near-interfacial Cl_i defect in an a-Al2O3/a-InGaZnO4 stack (within the a-InGaZnO4 film, 0.9 Å away from interface no. 1, (1 Ga, 1 Zn)-coordinated at net charge +1, (1 Ga, 1 Zn)-coordinated at net charge -1) was studied in TASK (remark: one site in one model; shallow levels aren't counted; includes a wider rearrangement of the stack; the defect moves or rebonds away from this site), where its stable charge with the Fermi level at the VBM of amorphous InGaZnO4 equals 1 e and its stable charge with the Fermi level at the CBM of amorphous InGaZnO4 equals -1 e. C on O's site with added F near the interface of amorphous SiO2 on amorphous InGaZnO4 (5.4 Å into the amorphous InGaZnO4 from interface 1) was studied in HISS (remark: one site in one model; shallow levels aren't counted; includes a wider rearrangement of the stack), where its stable charge with the Fermi level at the VBM of amorphous InGaZnO4 equals 5 e and its stable charge with the Fermi level at the CBM of amorphous InGaZnO4 equals 3 e.